Calculated properties

Ru(MeCp)2 adsorbed on Ru(0001) precovered with 7.5 NH per nm², 1.59 nm² cell by RPBE//rev-vdW-DF2 (remark: the same calculation in rev-vdW-DF2 missed its lab check on clean surfaces; the layer has a lower arrangement that the search missed; it binds differently on the clean surface) → change in adsorption energy from the clean surface (positive if weaker) -0.18 eV
Al(CH$_3$)$_3$ adsorbed on Mo(321) with a precoverage of 7.2 CH$_3$ nm⁻², 1.11 nm² cell by rev-vdW-DF2 (remark: this method missed its lab check on clean surfaces; it may split as it lands; an adsorbed state may be short-lived; the search may have missed a lower arrangement of the layer; it binds differently on the clean surface) → change in adsorption energy from the clean surface (positive if weaker) 1.85 eV